PBE gives CaCO3 (space group Ama2) ((001)-plane biaxial strain: -1%) (remark: doubtful) a harmonic average of the effective mass of holes over crystal directions of 2.765 m0.

PBE predicts that GaAlCu2O4 (space group P-3m1) ((10-10)-plane biaxial strain: -2.4%) (remark: doubtful) has a harmonic average of the effective mass of holes over crystal directions of 3.008 m0.

PBE+D3(BJ) predicts that Ge2CO2 (space group I-4m2) (remark: doubtful) has a harmonic average of the effective mass of holes over crystal directions of 0.653 m0, a modulus of rigidity (Hill average) of 43.93 GPa, an aggregate Young's modulus Y (VRH) of 107.5 GPa, a single-crystal elastic constant C44 of 19.23 GPa and a Poisson's ratio from the Hill-averaged bulk and shear moduli of 0.224.

PBE gives TiPbSr2O6 (space group P4mm) (sheared by +1.5% between the [110] and [001] axes) a harmonic average of the effective mass of holes over crystal directions of 1.551 m0, a strain energy of 0.342 meV atom⁻¹ and a shear stress of 0.482 GPa.

rev-vdW-DF2 gives h-BN ((0001)-plane biaxial strain: -2%) (remark: doubtful) a harmonic average of the effective mass of holes over crystal directions of 1.129 m0 and a strain energy of 25.78 meV atom⁻¹.

r²SCAN predicts that cubic ZrBaO3 (remark: doubtful) has a harmonic average of the effective mass of holes over crystal directions of 1.269 m0.

PW91 predicts that pyrargyrite Ag3SbS3 (at 2 gigapascals) has a harmonic average of the effective mass of holes over crystal directions of 0.459 m0.

GLLB-SC predicts that Ga2AlAs3 (space group Imm2) has a harmonic average of the effective mass of holes over crystal directions of 0.152 m0.

In experiments on unstrained SiC (6H, P63mc), the hole mass is 1 m_e (single overall value). GLLB-SC gives 6H-SiC (space group P63mc) (+1% uniaxial strain along [11-20], other dimensions held) a harmonic average of the effective mass of holes over crystal directions of 0.647 m0.

GLLB-SC predicts that TaNbO5 (space group P2/m) (-2.4% biaxial strain in the (001) plane) (remark: doubtful) has a harmonic average of the effective mass of holes over crystal directions of 4.915 m0.

vdW-DF-C09 predicts that ordered MoSe1.5Te0.5 (space group P3m1) (ε_[11-20] = +0.5%, uniaxial) has a harmonic average of the effective mass of holes over crystal directions of 1.108 m0.

r²SCAN gives GaAlP2Se8 (space group C2) a harmonic average of the effective mass of holes over crystal directions of 0.618 m0.